Computed values

According to RPBE on r2SCAN geometries, iron on the aluminum site in Al3Nb (I4/mmm) (most stable of the symmetry-inequivalent sites) (remark: not checked against measurements) has a solution energy (against bulk Fe and bulk Al) of 1.12 eV.
At the RPBE on rescaled r2SCAN geometries level, a freestanding 0.44-nm-thick (110)-oriented thin film of Al3Ru2 (I4/mmm) (at 300 K, for charge transport in the [1-10] direction in a slab of 2 atomic planes) (remark: not checked against measurements; functionals differ widely on its moments) shows a ballistic conductance per width (Fermi level shifted by -0.2 eV) of 5.91 G₀/nm, a ballistic conductance per width (Fermi level shifted by -0.1 eV) of 5.89 G₀/nm, a ballistic conductance per width (Fermi level shifted by +0.1 eV) of 4.74 G₀/nm and a ballistic conductance per width (Fermi level shifted by +0.2 eV) of 4.45 G₀/nm.
According to DD-r2SCAN, strontium on the aluminum site in wurtzite AlN (spin-polarized, total moment 3 μB at charge state +2 and 2 μB at charge state +1, not the lowest-energy structure but a metastable one at charge state +1) (remark: the spin is unsure; such values missed their lab check) has an emission width at 0 K (electron capture at charge +2) of 0.47 eV.
According to HSE06, magnesium on the zirconium site in monoclinic ZrO2 (μ_tot(q = +2) = 2 μB, μ_tot(q = +1) = 1 μB) (remark: the same atoms are lower as another defect; such energies were too low in their lab check) has a vertical emission energy if radiative (electron capture at charge +2) of 3.76 eV.
According to r²SCAN, a Ga atom (bonded to 4 O; 3.69 Å from the defect) at an O vacancy holding two H (charge 0; as two H on metals; the missing O was bonded to 1 Ga and 3 Zn; nearest metals Zn at 1.6 Å, Ga at 2.0 Å, Zn at 2.2 Å, Zn at 2.3 Å and Ga at 3.3 Å) in amorphous Ga-Zn oxide (Ga:Zn = 1:5) (remark: not checked against measurements; a learned potential made the glass; with the core hole its sign may differ) has an initial-state Ga 1s binding-energy shift (relative to its element's mean in the defect-free film) of 0.03 eV and an initial-state Ga 1s binding-energy shift (relative to the same atom without the defect) of -0.12 eV.
At the GGA-PBEsol level, Ru diffusion along the coincidence interface of Cu(111) with Ti-terminated TiN(111) (matched at 4:3 surface cells, rotated by 30°, TiN strained by -2.4% and -2.4%) (remark: the same calculation in r2SCAN missed its lab check; an idealized interface; may depend on the cell's width) shows an activation energy in the easiest direction minus the bulk's of -0.68 eV and an activation energy in the easiest direction minus the bulk's, plus the segregation energy of -1.60 eV.
According to DD-PBE0 on HSE06 geometries, the complex formed by silicon on the aluminum site and hafnium on the aluminum site in theta-Al2O3 (charge +1, spin 1/2, on the Al site with 4 O at a mean 1.77 Å and the Al site with 6 O at a mean 1.93 Å, about Cs symmetry, nucleus: O with 3 Al at 1.78 to 1.84 Å, 3.14 Å from the atom with the most spin) (remark: this charge is never the stable one) has an isotropic ¹⁷O hyperfine coupling a of -98.9 MHz, an axial ¹⁷O hyperfine coupling b (A∥ = a + 2b) of -9.83 MHz, a quadrupole coupling eQVzz/h of ¹⁷O of 3.52 MHz and a net spin on the atom (in its Voronoi cell) of 0.083 electrons.
At the rev-vdW-DF2 level, CO-precovered Ru(0001) (9.8 CO per nm²) with adsorbed CH3CH2I (in-plane cell area 1.02 nm²) shows a net Bader charge on the adsorbate of 0.45 e, a work function change on adsorption of -1.07 eV and a highest harmonic wavenumber of the adsorbate of 3096 cm-1.
According to r2SCAN ΔSCF, a metal with a share of the trapped electrons at an O vacancy holding one H (charge -1; with two electrons trapped on metals) in amorphous In-Ga-O with In:Ga = 1:2 (remark: not checked against measurements; a learned potential made the glass; some sites may ionize in a larger cell; some sites aren't minima in HSE06; some sites include a lasting rearrangement of the glass; most sites are probably less stable than at charge +1) has a scatter (1σ) of the core-level In 3d binding-energy shift (over 28 sites where that is In) of 0.27 eV.
At the HSE06-D3(BJ)//r2SCAN+rVV10 with a ωB97M-V cluster correction level, the etch step F2(g) → F (on the site's neighbour Si) + F (on the site's own Si), with the surface's Si-Si parted (the first reaction of F2 near the Si-Si back bond of (*Si)(*SiF)2SiF) on Si(110) surface with each topmost Si atom bonded to one F atom (simulation cell of 1.25 nm²) (remark: r2SCAN+rVV10 missed its lab check on barriers; another bond may react more easily) shows an activation barrier (from the adsorbed state) of 0.40 eV, a transition-state energy (relative to the separated reactants) of 0.32 eV, a reverse barrier of 7.40 eV and an overall barrier (largest rise from any state to a later one) of 0.40 eV.
According to rev-vdW-DF2 on r2SCAN+rVV10 geometries, one H2O molecule in Y2Si2O7 in non-crystalline form (at the minimum-energy site of one simulation cell, centre 2.49 Å from the closest atom of the guest-free glass, closest contact H···O = 1.58 Å) (remark: not checked against measurements; a learned potential made the glass; for the intact gas, which may also react with the glass) has a solution energy (from the free gas, negative if bound) of -1.52 eV.
According to rev-vdW-DF2//r2SCAN+rVV10, the reaction O-GaCl2* + Sb(SiMe3)3 → O-GaCl(Sb(SiMe3)2)* + SiMe3Cl (ligand swap with a co-reactant; following O-H* + GaCl3 → O-GaCl2* + HCl; the grafted Ga is bonded to one O and one OH of the surface) on alpha-cristobalite SiO2 (101) surface, single silanol coverage 4.9 /nm² (A = 1.63 nm² per surface cell) (remark: not checked against measurements) has an activation barrier (from the adsorbed state) of 1.18 eV, a transition-state energy (relative to the separated reactants) of -0.19 eV and a reverse barrier (from the adsorbed products) of 1.06 eV.
At the r²SCAN level, oxygen interstitial near the heterointerface of an amorphous HfO2 film on amorphous In3GaZn2O8 (1.0 Å into the amorphous HfO2 from interface 1, bonded to 2 Hf + 1 O + 1 Zn at charge +2, bonded to 1 Hf + 1 In + 1 Zn at charge -2, Fermi level at the VBM of amorphous In3GaZn2O8, against O2 molecules) (remark: one site in one model; not checked against measurements) shows a formation energy (charge +1) of 0.35 eV, a formation energy (charge 0) of 0.55 eV, a formation energy (charge -1) of 1.36 eV and a formation energy (charge -2) of 1.81 eV.
At the r²SCAN level, an O atom (bonded to 2 In and 1 Zn; 3.75 Å from the defect) at an O vacancy holding two H (charge 0; as two H on metals; the missing O was bonded to 2 In and 2 Zn; nearest metals In at 2.2 Å, In at 2.2 Å, Zn at 2.4 Å, Zn at 3.1 Å and Zn at 3.1 Å) in non-crystalline In–Ga–Zn oxide with [In]:[Ga]:[Zn] = 2:1:3 (remark: not checked against measurements; a learned potential made the glass; with the core hole its sign may differ) shows an initial-state O 1s binding-energy shift (relative to its element's mean in the defect-free film) of -0.32 eV and an initial-state O 1s binding-energy shift (relative to the same atom without the defect) of -0.04 eV.
At the RPBE on rescaled rev-vdW-DF2 geometries level, Zn_Si defect 4.6 Å beneath the Si/Ti-terminated (131) surface of C54 TiSi2 (cell edges a₀ < b₀ < c₀) (remark: the same calculation in rev-vdW-DF2 missed its lab check on pure metals) shows a substitution energy (Zn taken from solid Zn, Si returned to solid Si) of 1.09 eV.
According to harmonic transition-state theory on rev-vdW-DF2, Mo((CH3)3CN)2(N(CH3)2)2* dissociating to Mo((CH3)3CN)2(CH3NCH2)(N(CH3)2)* + H* on Mo(110) with θ(Si) = 14.3 nm⁻² (in-plane cell area 1.75 nm²) (remark: this method missed its lab check on clean surfaces' barriers; an adsorbed state may be short-lived) has a log10 of the forward rate constant in s⁻¹ (200 °C) of -3.2, a log10 of the forward rate constant in s⁻¹ (300 °C) of -0.3 and a log10 of the forward rate constant in s⁻¹ (400 °C) of 1.7.